crystal, system, theory, electron affinity (EA) [eV]
Ca2In2S5, nanosheet, r²SCAN+rVV10, 4.5